{"formula": "monoclinic ZrO2", "sg": "P21/c", "case": "Ga on Zr's site, charge 0, spin 1/2, about C1 symmetry, nucleus: Zr with 7 O at 2.03 to 2.28 Å, 2.28 Å from the atom with the most spin", "xc": "r2SCAN on HSE06 geometries", "remark": "a lower, rearranged state exists; the sign means little, as η is near 1", "quadrupole coupling eQVzz/h of ⁹¹Zr [MHz]": -25.2}